Simulation summary

Formula, Symmetry, Case, Method, Remark, Acceptor ionization energy (0/-) [eV], Acceptor level (0/-) below Ec [eV], Double acceptor level (-/2-) above Ev [eV], Double acceptor level (-/2-) below Ec [eV]
cubic Y2O3, Ia-3, "Ag on Y's site, on the 8a site with 6 O neighbours at a mean 2.28 Å", DD-RSH-CAM, less sure for a partly filled d or f shell; the host's gap may be too wide, 2.46, 4.62, 3.17, 3.91